Calculated properties

Al1 La1 S8 Ta2 (Cm, no. 8) / r2SCAN+rVV10 / electron effective mass: 0.80 electron masses
Be1 Cd2 S2 Se1 (P3m1, no. 156) / PBE+D3(BJ) / electron effective mass: 0.15 electron masses
ordered GaSe0.75S0.25 (R3m, no. 160) / BLYP+D3(BJ) / electron effective mass: 0.10 electron masses
SrCaTi2O6 (I-42m), -2.4% biaxial strain in the (001) plane / BLYP (remark: doubtful) / electron effective mass: 0.90 electron masses
rock-salt ZnO (Fm-3m), +1.6% biaxial strain in the (001) plane, other dimensions held / RPBE / electron effective mass: 0.19 electron masses; vs observed: unstrained ZnO (hexagonal, P63mc): electron mass = 0.27 m_e (300 K)
Al3 In1 N6 Sc2 (Cm, no. 8), -4.5% isotropic strain within the (001) plane / PBEsol / electron effective mass: 0.54 electron masses
H1 Na1 (Fm-3m, no. 225), uniaxially strained by +2.4% along [001], zero transverse strain / PBEsol / electron effective mass: 0.46 electron masses
Ba1 Hf1 O6 Pb1 Zr1 (I-4, no. 82) / PBEsol (remark: doubtful) / electron effective mass: 0.46 electron masses
Al1 Cu2 Ga1 O4 (P-3m1, no. 164) / PBE / electron effective mass: 0.48 electron masses
Pb1 S1 Se1 Sn1 (P3m1, no. 156) / LDA / electron effective mass: 0.32 electron masses
α-Fe2O3 (R-3c, no. 167), +4.5% isotropic strain within the (0001) plane / r2SCAN (remark: doubtful: the run may have ended in a false, metastable or unconverged electronic or spin state) / electron effective mass: 3.80 electron masses
cubic In2Ge2O7 / PBE / electron effective mass: 0.17 electron masses